According to DFT-r2SCAN, Y<sub>2</sub>GeS (space group I4<sub>1</sub>/amd, tetragonal) has a number of electrons in occupied 4d states per Y atom of 2.0, a number of electrons in occupied 4s states per Ge atom of 1.4, a mean energy of the filled germanium 4s states measured from the Fermi level of -7.90 eV, a number of electrons in occupied 4p states per Ge atom of 3.2, a mean energy of the filled germanium 4p states measured from the Fermi level of -1.42 eV and a number of electrons in occupied 3p states per S atom of 4.7.